First-principles data

With PET-OMat-S (machine-learned potential), we obtain for CoNiAgAl<sub>3</sub> [#139] a mean atomic volume of 13 Å³/atom.